Calculated properties

| Formula | Symmetry | System | Functional | Remark | Formation energy [eV] |
|---|---|---|---|---|---|
| InGaZnO4 | R3m | neutral Ga vacancy, 28-atom cell, from the pure elements | WC | - | 8.58 |
| Cu2AlGaO4 | No. 164 | Ga_{Al}^0, 32-atom cell, μi = μi(pure element) | PBEsol | doubtful: it includes the strain energy of another functional's geometry | 2.73 |